Calculated properties

HSE06 predicts that an O vacancy near the interface of monoclinic HfO2(001) on amorphous SiO2 (0.2 Å into the monoclinic HfO2 from interface 1, at a site bonded to 2 Hf + 1 Si) (remark: one site in one model; the defect moves or rebonds away from this site; this method missed its lab check) has a thermodynamic transition level ε(+2/0) referenced to the valence band maximum of monoclinic HfO2 of 4.54 eV, a (+2/0) defect level below EC of monoclinic HfO2 of 1.14 eV, a +2/0 CTL referenced to the VBM of amorphous SiO2 of 5.08 eV and an E_CBM(a-SiO2) − ε(+2/0) of 2.39 eV.